First-principles data

Within r²SCAN on HSE06 geometries, a silver atom occupying a zinc lattice site adjacent to a nitrogen atom occupying an oxygen lattice site in wurtzite ZnO [P6_3mc] (charge +1, spin 1/2, about Cs symmetry, nucleus: Zn with 4 O at 1.92 to 2.10 Å, 2.83 Å from the atom with the most spin, mean of 2 alike) (remark: this charge is never the stable one; the ground state is unsure; the isotropic part lacks core polarization) is found to have a ⁶⁷Zn Fermi contact parameter a of 12.5 MHz and a ⁶⁷Zn anisotropic hyperfine constant b (A∥ = a + 2b) of 2.18 MHz.